With r²SCAN, we obtain for Cd on Al's site in MgAl2O4 spinel (space group Fd-3m) a N_unpaired (q = 0) of 1 and a N_unpaired (q = -1) of 0.0.

Calculations on a substitutional potassium impurity at the gallium site in cubic Ga3AlP4 (space group P-43m, no. 215) (atomically ordered alloy) with r²SCAN (remark: the spin is unsure) yield a N_unpaired (q = 0) of 2, a N_unpaired (q = -1) of 1, a N_unpaired (q = -2) of 0.0, a μ_K in the PAW sphere at defect charge state q = 0 of 0.09 μ_B and a μ_K in the PAW sphere at defect charge state q = -1 of 0.02 μ_B.

Calculations on a tungsten interstitial defect in cubic Al4Sb3As (space group P-43m, no. 215) (atomically ordered alloy) with r2SCAN+rVV10 (remark: the spin is unsure; a lower state may be missing) yield a N_unpaired (q = +2) of 2, a N_unpaired (q = +1) of 1, a N_unpaired (q = 0) of 0.0, a μ_W in the PAW sphere at defect charge state q = +2 of 1.43 μ_B and a μ_W in the PAW sphere at defect charge state q = +1 of 0.73 μ_B.

Calculations on a tungsten interstitial defect in tetragonal InAlP2 (space group P-4m2, no. 115) with r²SCAN (remark: the spin is unsure; a lower state may be missing) yield a N_unpaired (q = +4) of 2, a N_unpaired (q = +3) of 3, a N_unpaired (q = +2) of 2, a N_unpaired (q = +1) of 1, a N_unpaired (q = 0) of 0.0 and a μ_W in the PAW sphere at defect charge state q = +4 of 1.25 μ_B.

With r2SCAN+rVV10, we obtain for Ta on Cd's site in Mg3CdTe4 (space group P-43m) (an ordered alloy) (remark: the spin is unsure) a N_unpaired (q = +3) of 0.0, a N_unpaired (q = +2) of 1, a N_unpaired (q = +1) of 2, a N_unpaired (q = 0) of 3, a μ_Ta in the PAW sphere at defect charge state q = +2 of 0.72 μ_B and a μ_Ta in the PAW sphere at defect charge state q = +1 of 1.32 μ_B.

Calculations on a substitutional rhenium impurity at the yttrium site in yttrium aluminum garnet (Y3Al5O12) with r²SCAN (remark: the spin is unsure) yield a N_unpaired (q = +4) of 0.0, a N_unpaired (q = +3) of 1, a N_unpaired (q = +2) of 2, a N_unpaired (q = -1) of 3, a N_unpaired (q = -2) of 2 and a μ_Re in the PAW sphere at defect charge state q = +3 of 0.89 μ_B.

Calculations on a zinc interstitial defect in tetragonal Al2SbAs (space group P-4m2, no. 115) (atomically ordered alloy) with r2SCAN+rVV10 (remark: the spin is unsure; a lower state may be missing) yield a N_unpaired (q = +2) of 0.0, a N_unpaired (q = +1) of 1, a N_unpaired (q = 0) of 0.0 and a μ_Zn in the PAW sphere at defect charge state q = +1 of 0.20 μ_B.

With r²SCAN, we obtain for interstitial Pd in FeSi-type RuSi (space group P213) (remark: the spin is unsure; a lower state may be missing) a N_unpaired (q = 0) of 0.0, a N_unpaired (q = -1) of 1 and a μ_Pd in the PAW sphere at defect charge state q = -1 of -0.01 μ_B.

With r2SCAN+rVV10, we obtain for a substitutional magnesium impurity at the molybdenum site in hexagonal MoTe2 (remark: the spin is unsure) a N_unpaired (q = +1) of 1, a N_unpaired (q = -2) of 2, a μ_Mg in the PAW sphere at defect charge state q = +1 of 0.00 μ_B and a μ_Mg in the PAW sphere at defect charge state q = -2 of 0.00 μ_B.

With r²SCAN, we obtain for a substitutional nickel impurity at the gallium site in CuAu-ordered GaAlAs2 (atomically ordered alloy) a N_unpaired (q = 0) of 3, a N_unpaired (q = -1) of 2, a N_unpaired (q = -2) of 1, a μ_Ni in the PAW sphere at defect charge state q = 0 of 1.29 μ_B, a μ_Ni in the PAW sphere at defect charge state q = -1 of 1.19 μ_B and a μ_Ni in the PAW sphere at defect charge state q = -2 of 0.76 μ_B.

With r2SCAN+rVV10, we obtain for a substitutional cobalt impurity at the magnesium site in tetragonal MgZnSe2 (space group P-4m2, no. 115) (atomically ordered alloy) a N_unpaired (q = +1) of 4, a N_unpaired (q = 0) of 3, a N_unpaired (q = -1) of 2, a μ_Co in the PAW sphere at defect charge state q = +1 of 2.62 μ_B, a μ_Co in the PAW sphere at defect charge state q = 0 of 2.45 μ_B and a μ_Co in the PAW sphere at defect charge state q = -1 of 1.86 μ_B.

Calculations on interstitial N in luzonite Ga3AlAs4 (space group P-43m) (an ordered alloy) with r²SCAN (remark: the spin is unsure; a lower state may be missing) yield a N_unpaired (q = 0) of 1, a N_unpaired (q = -1) of 0.0 and a μ_N in the PAW sphere at defect charge state q = 0 of 0.06 μ_B.

Calculations on a substitutional manganese impurity at the zirconium site in HfZrO4 (space group Cmmm, no. 65) with r²SCAN yield a N_unpaired (q = +2) of 1, a N_unpaired (q = 0) of 3, a N_unpaired (q = -1) of 4, a N_unpaired (q = -2) of 5, a μ_Mn in the PAW sphere at defect charge state q = +2 of 2.64 μ_B and a μ_Mn in the PAW sphere at defect charge state q = 0 of 2.92 μ_B.

With r²SCAN, we obtain for a substitutional beryllium impurity at the lanthanum site in hexagonal La2O3 a N_unpaired (q = +2) of 1, a N_unpaired (q = +1) of 0.0, a N_unpaired (q = -1) of 0.0 and a μ_Be in the PAW sphere at defect charge state q = +2 of 0.00 μ_B.

Calculations on a nickel interstitial defect in hafnon (HfSiO4) with r²SCAN (remark: a lower state may be missing) yield a N_unpaired (q = +3) of 1, a N_unpaired (q = +2) of 2, a N_unpaired (q = +1) of 1, a N_unpaired (q = 0) of 0.0, a N_unpaired (q = -2) of 0.0 and a N_unpaired (q = -4) of 0.0.

With r²SCAN, we obtain for a substitutional bismuth impurity at the zinc site in orthorhombic MgZnO2 (space group Pmc2_1, no. 26) (atomically ordered alloy) a N_unpaired (q = +3) of 0.0, a N_unpaired (q = +2) of 1, a N_unpaired (q = +1) of 0.0 and a μ_Bi in the PAW sphere at defect charge state q = +2 of 0.07 μ_B.